When AlSc$_2$Y$_3$N$_6$ (P3m1, No. 156) (P3m1 order with 7% unlike pairs) is calculated with PET-MAD-S 1.6 (machine-learned potential), the energy relative to the P3m1 ordering with 29% unlike pairs is 19.05 meV atom⁻¹.